crystal	space group	theory	remark	direction-averaged hole mass m_h (harmonic mean) [m0]
KNa₂POS₃	Cm	DFT (LDA)	-	0.956
CsInCdBr6	P312	DFT (r2SCAN)	doubtful	2.326
Zr₃Sn₂S₅Se₅	P3m1	r2SCAN+D3(BJ)	-	0.295
Cs₂Cu₂Cl₂IBr	Amm2	BEEF-vdW	doubtful	2.537